With transition-state theory on r²SCAN+rVV10, we obtain for the etch step (*N)2(*NH)TiF + HF(g) + H2O(g) → (*N)2TiF2···*NH2 + H2O(g) (HF adding across the Ti-N back bond (to *NH), with H2O as the proton's relay; Ti in place of the reacting Si atom) on (0001)-oriented β-Si₃N₄ covered by NH₂ and NH species at respective areal densities of 6.0 and 6.0 per nm² (1.50 nm² cell) (remark: this method missed its lab check on barriers; a lower path may exist) a log10 of the rate constant of crossing the barrier in s⁻¹ (from the adsorbed state, 25 °C) of -2.5, a log10 of the rate constant of crossing the barrier in s⁻¹ (from the adsorbed state, 250 °C) of 4.2 and a log10 of the rate constant of crossing the barrier in s⁻¹ (from the adsorbed state, 600 °C) of 7.7. Calculations on the reaction O-H* + O-ZnCl* → (O)2Zn* + HCl (later ligand exchange; following O-H* + ZnCl2 → O-ZnCl* + HCl; the grafted Zn is bonded to one O and one OH of the surface) on OH-terminated amorphous SiO₂ (4.1 OH/nm²) (1.45 nm² cell) with transition-state theory on HSE06-D3(BJ)//r²SCAN+rVV10 (remark: r2SCAN+rVV10 missed its lab check on barriers; a lower path may exist; may be largely strain; one patch of a glass that a learned potential made; the products lie above the transition state; the saddle may be that of another motion) yield a log10 of the rate constant of crossing the barrier in s⁻¹ (100 °C) of -8.1, a log10 of the rate constant of crossing the barrier in s⁻¹ (200 °C) of -3.5, a log10 of the rate constant of crossing the barrier in s⁻¹ (300 °C) of -0.5 and a log10 of the rate constant of crossing the barrier in s⁻¹ (400 °C) of 1.6. Calculations on the reaction O-H* + Ti(OiPr)4 → O-Ti(OiPr)3* + iPrOH (first ligand exchange) on chlorinated α-Al2O3(0001), with 5.1 terminal Cl and 5.1 bridging OH per nm² (1.37 nm² cell) with transition-state theory on r²SCAN+rVV10 (remark: this method missed its lab check on barriers; a higher saddle may lie on the way; a lower path may exist; the saddle covers only a later part of the step) yield a log10 of the rate constant of crossing the barrier in s⁻¹ (from an intermediate, 100 °C) of -30.9, a log10 of the rate constant of crossing the barrier in s⁻¹ (from an intermediate, 200 °C) of -21.5, a log10 of the rate constant of crossing the barrier in s⁻¹ (from an intermediate, 300 °C) of -15.4 and a log10 of the rate constant of crossing the barrier in s⁻¹ (from an intermediate, 400 °C) of -11.1. With transition-state theory on RPBE//r²SCAN+rVV10, we obtain for the reaction F* + H* → HF(g) (recombinative desorption) at two neighbouring top atoms (Ge-F and Ge-H) on otherwise hydrogen-terminated Si(111) surface (1.15 nm² cell) (remark: r2SCAN+rVV10 missed its lab check on barriers; a state with two lone dangling bonds may have a lower, spin-polarized form; the products lie above the transition state) a log10 of the rate constant of crossing the barrier in s⁻¹ (400 °C) of 0.9, a log10 of the rate constant of crossing the barrier in s⁻¹ (600 °C) of 3.7, a log10 of the rate constant of crossing the barrier in s⁻¹ (800 °C) of 5.5 and a log10 of the rate constant of crossing the barrier in s⁻¹ (1000 °C) of 6.7. With transition-state theory on rev-vdW-DF2//r²SCAN+rVV10, we obtain for the etch step *PdCl + *Cl → PdCl2(g) (the Pd is an adatom, and takes Cl from the terrace) on Pd(111) with 1.0 Cl/nm² on the terrace (1.05 nm² cell) (remark: not checked against measurements; a higher saddle may lie on the way; its electronic state is in doubt; the products lie above the transition state) a log10 of the rate constant of crossing the barrier in s⁻¹ (25 °C) of 11.5 and a log10 of the rate constant of crossing the barrier in s⁻¹ (250 °C) of 12.1. Calculations on the reaction PH2* → PH* + H* (decomposition of an adsorbed fragment; the group's H moves to a surface Ge atom that is two bonds from its site, and its P atom bonds to a surface Ge atom that is two bonds from its site) at the two atoms of one dimer (Ge-PH2 and Ge-H) on otherwise clean Ge(001)-2×1, strained by −3.0% in its plane (2.41 nm² cell) with transition-state theory on HSE06-D3(BJ)//r²SCAN+rVV10 (remark: r2SCAN+rVV10 missed its lab check on barriers; its electronic state is in doubt; may be too high, as neighbouring dimers tilt alike at a saddle) yield a log10 of the rate constant of crossing the barrier in s⁻¹ (300 °C) of -0.2, a log10 of the rate constant of crossing the barrier in s⁻¹ (400 °C) of 1.8 and a log10 of the rate constant of crossing the barrier in s⁻¹ (500 °C) of 3.3. With transition-state theory on RPBE//r²SCAN+rVV10, we obtain for the reaction SiH2CH3* + H* → SiH2* + CH4(g) (elimination from an adsorbed fragment; the group's CH3 leaves with the other site's H) at two neighbouring rebonded atoms at a step's foot (Si-SiH2CH3 and Si-H) on otherwise H-terminated Si(001)-(2×1) with rebonded SB steps (4.73 nm² cell) (remark: not checked against measurements) a log10 of the rate constant of crossing the barrier in s⁻¹ (from the start of the path, 400 °C) of -8.5, a log10 of the rate constant of crossing the barrier in s⁻¹ (from the start of the path, 600 °C) of -3.6, a log10 of the rate constant of crossing the barrier in s⁻¹ (from the start of the path, 800 °C) of -0.5 and a log10 of the rate constant of crossing the barrier in s⁻¹ (from the start of the path, 1000 °C) of 1.6. Calculations on the reaction N-H* + TiF4 → N-TiF3* + HF (first ligand exchange) on TiN(111), with a full layer of NH in the places of the next N (0.93 nm² cell) with transition-state theory on r²SCAN+rVV10 (remark: this method missed its lab check on barriers; a higher saddle may lie on the way; the products lie above the transition state; the saddle covers only a later part of the step) yield a log10 of the rate constant of crossing the barrier in s⁻¹ (from the start of the path, 100 °C) of 4.5, a log10 of the rate constant of crossing the barrier in s⁻¹ (from the start of the path, 200 °C) of 6.3, a log10 of the rate constant of crossing the barrier in s⁻¹ (from the start of the path, 300 °C) of 7.5 and a log10 of the rate constant of crossing the barrier in s⁻¹ (from the start of the path, 400 °C) of 8.3. Calculations on the ligand transfer F* + BCl3 → Cl* + BFCl2, which hands Cl to a top Al atom (originally bonded to 3 N and 3 F) on AlN(0001) with 0.75 ML F (relative to top-layer Al) (1.33 nm² cell) with transition-state theory on ωB97M-V//r²SCAN+rVV10 (remark: r2SCAN+rVV10 missed its lab check on barriers; a higher saddle may lie on the way; the polar slab has an unscreened field; the products lie above the transition state) yield a log10 of the rate constant of crossing the barrier in s⁻¹ (from the adsorbed state, 150 °C) of 7.5, a log10 of the rate constant of crossing the barrier in s⁻¹ (from the adsorbed state, 250 °C) of 8.6 and a log10 of the rate constant of crossing the barrier in s⁻¹ (from the adsorbed state, 350 °C) of 9.4. Calculations on the reaction O-H* + InMe2(dmp) → O-InMe(dmp)* + CH4 (first ligand exchange; dmp = 3-dimethylaminopropyl) on hydroxylated wurtzite ZnO(0001) surface with a bridging OH density of 5.6 nm⁻² (1.08 nm² cell) with transition-state theory on r²SCAN+rVV10 (remark: this method missed its lab check on barriers; the polar slab has an unscreened field) yield a log10 of the rate constant of crossing the barrier in s⁻¹ (from an intermediate, 100 °C) of 1.3, a log10 of the rate constant of crossing the barrier in s⁻¹ (from an intermediate, 200 °C) of 3.7, a log10 of the rate constant of crossing the barrier in s⁻¹ (from an intermediate, 300 °C) of 5.3 and a log10 of the rate constant of crossing the barrier in s⁻¹ (from an intermediate, 400 °C) of 6.5. Calculations on the reaction O-H* + O-In(acac)2* → (O)2In(acac)* + Hacac (later ligand exchange; following O-H* + In(acac)3 → O-In(acac)2* + Hacac; the grafted In is bonded to one O and one OH of the surface) on hydroxylated cubic bixbyite In₂O₃(111) with 3.4 bridging OH groups per nm² (1.78 nm² cell) with transition-state theory on HSE06-D3(BJ)//r²SCAN+rVV10 (remark: r2SCAN+rVV10 missed its lab check on barriers; a higher saddle may lie on the way; may be largely strain; the products lie above the transition state) yield a log10 of the rate constant of crossing the barrier in s⁻¹ (100 °C) of -15.4, a log10 of the rate constant of crossing the barrier in s⁻¹ (200 °C) of -9.4, a log10 of the rate constant of crossing the barrier in s⁻¹ (300 °C) of -5.5 and a log10 of the rate constant of crossing the barrier in s⁻¹ (400 °C) of -2.8. With transition-state theory on HSE06-D3(BJ)//r²SCAN+rVV10, we obtain for the reaction O-Sn(OMe)3* + H2O → O-Sn(OH)(OMe)2* + MeOH (co-reactant's ligand exchange; following O-H* + Sn(OMe)4 → O-Sn(OMe)3* + MeOH; the grafted Sn is bonded to two O and one OH of the surface) on hydroxylated β-Ga₂O₃(010) with 5.8 terminal and 5.8 bridging OH/nm² (1.37 nm² cell) (remark: r2SCAN+rVV10 missed its lab check on barriers) a log10 of the rate constant of crossing the barrier in s⁻¹ (from the adsorbed state, 300 °C) of 2.3 and a log10 of the rate constant of crossing the barrier in s⁻¹ (from the adsorbed state, 400 °C) of 3.8. With transition-state theory on HSE06-D3(BJ)//r²SCAN+rVV10, we obtain for the etch step *OH + *OH → *O + H2O(g) (H2O forming from OH and a neighbouring OH; once the site has reacted with 2 HCl) on bare (0001) surface of hexagonal La₂O₃ (1.20 nm² cell) (remark: not checked against measurements; other bonds change too; the initial surface may have a lower form; the products lie above the transition state) a log10 of the rate constant of crossing the barrier in s⁻¹ (25 °C) of -2.5, a log10 of the rate constant of crossing the barrier in s⁻¹ (250 °C) of 4.0 and a log10 of the rate constant of crossing the barrier in s⁻¹ (600 °C) of 7.4. Calculations on the etch step *NiCl + *Cl → NiCl2(g) (the Ni is an adatom, and takes Cl from the terrace) on Ni(111) with 1.2 Cl/nm² on the terrace (0.83 nm² cell) with transition-state theory on rev-vdW-DF2//r²SCAN+rVV10 (remark: not checked against measurements; a higher saddle may lie on the way; the products lie above the transition state) yield a log10 of the rate constant of crossing the barrier in s⁻¹ (25 °C) of 10.3, a log10 of the rate constant of crossing the barrier in s⁻¹ (250 °C) of 11.4 and a log10 of the rate constant of crossing the barrier in s⁻¹ (600 °C) of 12.0. With transition-state theory on HSE06-D3(BJ)//r²SCAN+rVV10, we obtain for the reaction Zn(CH3)2(g) → ZnCH3* + CH3* (dissociative adsorption; ZnCH3 goes to the P atom and CH3 to the In atom) at two top atoms that face each other across a trough (bare In and bare P) on clean (110) surface of InP (1.47 nm² cell) (remark: r2SCAN+rVV10 missed its lab check on barriers) a log10 of the rate constant of crossing the barrier in s⁻¹ (from the adsorbed state, 400 °C) of 11.6, a log10 of the rate constant of crossing the barrier in s⁻¹ (from the adsorbed state, 550 °C) of 11.9 and a log10 of the rate constant of crossing the barrier in s⁻¹ (from the adsorbed state, 700 °C) of 12.1. With transition-state theory on r²SCAN+rVV10, we obtain for the reaction O-H* + Ga(NMe2)3 → O-Ga(NMe2)2* + HNMe2 (first ligand exchange) on hydroxylated monoclinic HfO₂(1̄11) with 2.3 terminal and 2.3 bridging OH/nm² (1.31 nm² cell) (remark: this method missed its lab check on barriers; the reference surface relaxed to a lower form; the surface rearranged as it relaxed) a log10 of the rate constant of crossing the barrier in s⁻¹ (from the adsorbed state, 100 °C) of 8.4, a log10 of the rate constant of crossing the barrier in s⁻¹ (from the adsorbed state, 200 °C) of 9.5, a log10 of the rate constant of crossing the barrier in s⁻¹ (from the adsorbed state, 300 °C) of 10.2 and a log10 of the rate constant of crossing the barrier in s⁻¹ (from the adsorbed state, 400 °C) of 10.7. Calculations on the reaction Mg(C5H5)2(g) → MgC5H5* + C5H5* (dissociative adsorption; MgC5H5 goes to the N atom and C5H5 to the Ga atom) at two top atoms that face each other across a trough (bare Ga and bare N) on clean (101̄0) surface of GaN (1.32 nm² cell) with transition-state theory on HSE06-D3(BJ)//r²SCAN+rVV10 (remark: r2SCAN+rVV10 missed its lab check on barriers; a higher saddle may lie on the way; a lower path may exist; crowded by its periodic images; the saddle covers only a later part of the step) yield a log10 of the rate constant of crossing the barrier in s⁻¹ (from the start of the path, 700 °C) of 10.8, a log10 of the rate constant of crossing the barrier in s⁻¹ (from the start of the path, 900 °C) of 11.2 and a log10 of the rate constant of crossing the barrier in s⁻¹ (from the start of the path, 1100 °C) of 11.5. Calculations on the reaction O-Ti(OiPr)3* → O-Ti(OH)(OiPr)2* + MeCH=CH2 (alkene elimination; following O-H* + Ti(OiPr)4 → O-Ti(OiPr)3* + iPrOH; the grafted Ti is bonded to one O and one OH of the surface) on hydroxylated anatase-phase TiO₂ (001), terminal OH site density 4.7 per nm² (1.28 nm² cell) with transition-state theory on RPBE//r²SCAN+rVV10 (remark: not checked against measurements; the forward barrier counts from a state in which a bond has already changed) yield a log10 of the rate constant of crossing the barrier in s⁻¹ (from an intermediate, 100 °C) of -9.6, a log10 of the rate constant of crossing the barrier in s⁻¹ (from an intermediate, 200 °C) of -4.7, a log10 of the rate constant of crossing the barrier in s⁻¹ (from an intermediate, 300 °C) of -1.6 and a log10 of the rate constant of crossing the barrier in s⁻¹ (from an intermediate, 400 °C) of 0.7. With transition-state theory on rev-vdW-DF2//r²SCAN+rVV10, we obtain for the reaction Mg(C5H5)2(g) + H* → MgC5H5* + C5H6(g) (exchange with a surface group; the molecule's C atom bonds to the surface group's H atom, and the rest of the molecule stays on the surface) at a surface N atom on H-covered InN(000-1) (H on three top atoms in four, 1.30 nm² cell) (remark: not checked against measurements; a lower path may exist; the saddle may be that of another motion) a log10 of the rate constant of crossing the barrier in s⁻¹ (from the adsorbed state, 400 °C) of 3.8, a log10 of the rate constant of crossing the barrier in s⁻¹ (from the adsorbed state, 550 °C) of 5.5 and a log10 of the rate constant of crossing the barrier in s⁻¹ (from the adsorbed state, 700 °C) of 6.6.